First-principles data

bare W(110) slab, full inhibitor layer of butanethiol (bound by BuSH → C4H9S* + ½ H2), in-plane cell area 1.48 nm², areal density of 6.1 molecules/nm² / r2SCAN+rVV10 / mean interatomic distance of the S-W bonds to the surface: 2.48 Å / average Bader partial charge of the largest surface-bound fragment of a molecule: -0.62 e / change in the surface-normal dipole moment per cell compared with the uninhibited surface, positive if its positive end is on the vacuum side: 2.00 e Å